[transition-state theory on optB88-vdW//r2SCAN+rVV10] dehydrated a-SiO₂ (1.4 free OH nm⁻², strained and exposed Si), reaction [C6H6N]* + Ru(tmm)(CO)3 → [C6H6N]Ru(tmm)(CO)2* + CO (Ru(tmm)(CO)3 = tricarbonyl(trimethylenemethane)ruthenium) at a full inhibitor layer of aniline (bound by aniline → C6H6N* + H*; 1.4 per nm²), less one molecule per cell,, 1.45 nm² periodic slab, gas held at 10 Pa (remark: not checked against measurements; an unconfirmed saddle; one patch of a glass that a learned potential made; the separated products may be too high; the slab has a lower form; with estimated vibrations): log10 of the site-normalised net rate (s⁻¹) at 150 °C, parallel reactions not considered = -16.4, log10 of the site-normalised net rate (s⁻¹) at 250 °C, parallel reactions not considered = -13.4, log10 of the site-normalised net rate (s⁻¹) at 350 °C, parallel reactions not considered = -11.4